First-principles data

| compound | case | theory | remark | result |
|---|---|---|---|---|
| gaseous SnClI2⁺ | singlet, cation of: chlorodiiodotin | ωB97X-D3(BJ) | - | harmonic vibrational frequency of mode 1 of 6 (ascending order) 55 cm-1; harmonic vibrational frequency of mode 2 of 6 (ascending order) 84 cm-1; harmonic vibrational frequency of mode 3 of 6 (ascending order) 90 cm-1; harmonic vibrational frequency of mode 4 of 6 (ascending order) 211 cm-1; harmonic vibrational frequency of mode 5 of 6 (ascending order) 298 cm-1; harmonic vibrational frequency of mode 6 of 6 (ascending order) 444 cm-1 |
| gaseous Ni(CO)4 | name: tetracarbonylnickel | ωB97M-V//ωB97X-D3(BJ) | not checked against measurements; unsure, as CCSD(T) disagrees; the double hybrid and the other functionals disagree | vertical ionisation energy (VIE) 8.40 eV |
| pristine GaN(10-10) after adsorption of 6.1 HCl/nm² | 0.99 nm² cell | r2SCAN+rVV10 | from a provisional projection | ICOHP(H-N), mean for added H bonded to 1 N -8.62 eV; ⟨ICOBI⟩(H–N), added H, CN_N = 1 0.83 |
| amorphous HfO2 with 6.7 OH per nm² | reaction [C5H7O2]* + Hf(NMe2)4 → NMe2* + [C5H7O2]Hf(NMe2)3* (Hf(NMe2)4 = tetrakis(dimethylamido)hafnium) at a full inhibitor layer of acetylacetone (enol) (bound by Hacac + OH* → C5H7O2* + H2O; 3.3 per nm²), 1.19 nm² cell, gas at 10 Pa | transition-state theory on optB88-vdW//r2SCAN+rVV10 | not checked against measurements; a product has no bond to the surface, and might desorb; from a constrained structure, not a true saddle; one patch of a glass that a learned potential made; with estimated vibrations | log10 of the backward rate constant (s⁻¹) at 250 °C -3.7 |
| gaseous AlHF2 | name: difluorohydridoaluminium | binary-encounter-Bethe (BEB) theory on Hartree-Fock orbitals with an ωB97M-V threshold | not checked against measurements | total ionization cross section at an incident electron energy of 200 eV 3.96 Å²; total ionization cross section at an incident electron energy of 500 eV 2.54 Å²; total ionization cross section at an incident electron energy of 1000 eV 1.60 Å² |
| HfHF3···AlH2F product complex formed by gas-phase ligand exchange between HfF4 and AlH3 | singlet | ωB97X-D3(BJ) | - | d(Hf–F) for the bond broken by the reaction 2.14 Å; Mayer bond order of the Hf–F bond broken in the reaction 0.43; d(Al–H) for the bond broken by the reaction 4.04 Å; Mayer bond order of the Al–H bond broken in the reaction 0.00; separation of the hafnium and hydrogen atoms between which the reaction forms a bond 1.83 Å; Mayer bond order for the hafnium–hydrogen bond established in the course of the reaction 0.99 |
| InGaZnO4 (amorphous, quench rate = 270 K/ps) | O atom (bonded to 2 Ga and 1 Zn; 2.90 Å from the defect) at an O vacancy (charge 0; the missing O was bonded to 2 In and 1 Ga; nearest metals In at 1.0 Å, In at 2.2 Å, Ga at 2.9 Å, Ga at 3.4 Å and Zn at 3.7 Å) | r²SCAN | such values missed their lab check; a learned potential made the glass; the structure isn't a minimum in HSE06 | C_Q(¹⁷O) 3.92 MHz; EFG tensor asymmetry 0.69 |
| gaseous InMe2(NH3) | name: amminedimethylindium | ωB97M-V without VV10//ωB97X-D3(BJ) | not checked against measurements | mean static electronic polarisability 14.2 Å^3 |
| InGaZnO4 (R3m) containing 3.1×10²¹ cm⁻³ of Be_Zn defects (25% of Zn sites) | crystal with Ga and Zn in separate layers, periodic array of neutral dopants, at the undoped r2SCAN lattice, no spin-orbit coupling | HSE06 on r2SCAN geometries | not checked against measurements | VBM shift upon doping, with host-core alignment -0.086 eV; spectral weight retained by the valence band edge 68 %; VBM weight on Be 0.3 %; change in CBM energy due to doping, with the host atom cores as reference 0.045 eV; remaining spectral weight at the bottom of the conduction band 99 %; proportion of the CBM wavefunction residing on Be 1.4 % |
| CH3NH2* fragmentation step giving CH3* + NH2* on a θ-CuAl2(001) slab terminated by Al | - | rev-vdW-DF2 | not checked against measurements | ΔE_rxn (species adsorbed separately) -0.98 eV |
| α-cristobalite SiO2(101) with 4.9 single silanols per nm² | reaction O-SiMe3* + ZrCl4 → O-ZrCl3* + SiMe3Cl (inhibitor's displacement; following O-H* + SiMe3(NMe2) → O-SiMe3* + HNMe2; the grafted Si is bonded to one O of the surface), 1.63 nm² cell | transition-state theory on rev-vdW-DF2//r2SCAN+rVV10 | not checked against measurements; a higher saddle may lie on the way | log10(rate/s⁻¹) per free site from the gas at 1 Torr, 100 °C -13.4; log10(rate/s⁻¹) per free site from the gas at 1 Torr, 200 °C -10.7; log10(rate/s⁻¹) per free site from the gas at 1 Torr, 300 °C -9.0; log10(rate/s⁻¹) per free site from the gas at 1 Torr, 400 °C -7.7; log10 k (s⁻¹) for barrier crossing from the adsorbed state, 100 °C -11.5; log10 k (s⁻¹) for barrier crossing from the adsorbed state, 200 °C -6.8 |
| single gas-phase pair of neutral F and Nb atoms | lowest electronic state found, relative to the separate atoms | scalar-relativistic r2SCAN | not checked against measurements | interatomic potential at 0.5 Å 754.3 eV; interatomic potential at 0.6 Å 424.7 eV; interatomic potential at 0.7 Å 237.0 eV; interatomic potential at 0.8 Å 133.7 eV; interatomic potential at 0.9 Å 77.25 eV; interatomic potential at 1 Å 45.24 eV |
| clean Si(001)-2×1 | band of the Ge-H stretch of GeH bonded to three Si (one mode per cell) at the reacting site after the step AsH3(g) → AsH2* + H* (at neighbouring atoms of two dimers in one row (bare Si and bare Ge)), 2.4 nm² cell | r2SCAN+rVV10 | the product may have lower forms | harmonic wavenumber 2094 cm-1; fundamental frequency in the Morse oscillator model 2014 cm-1; harmonic frequency with H replaced by D 1491 cm-1 |
| anatase TiO2 with 2 In for Ti and 1 O vacancy in 8 formula units | lowest arrangement found, stress-free, space group P1, the ideal anatase cell's axes a ≤ b | LDA | not checked against measurements; the anatase cell is probably only metastable; the anatase cell is partly reconstructed | cell parameter a 3.486 Å; unit-cell dimension b 3.672 Å; length of lattice vector c 10.683 Å; V/f.u. 33.09 Å^3; maximum lattice angle deviation from 90° 14.0 ° |
| tetragonal (P42/nmc) Hf0.25Zr0.75O2 with Gd on 12.5% of the cation sites and compensating vacancies on 3.12% of the O sites | stress-free, one quasi-random Zr21Hf7Gd4O62 cell | r2SCAN+rVV10 | not checked against measurements; the tetragonal cell is distorted, and is tetragonal only on average | Hill bulk modulus, BH 191 GPa; polycrystalline shear modulus in the Hill approximation 54 GPa |
| gas-phase reaction Mg(nPr)Cl → MgCl + nPr | - | a collision-limit estimate on ωB97M(2)//PBE0-D3(BJ) | not checked against measurements | log10(k∞,max/s⁻¹) at 200 °C -8.1; log10(k∞,max/s⁻¹) at 300 °C -3.5; log10(k∞,max/s⁻¹) at 400 °C -0.2 |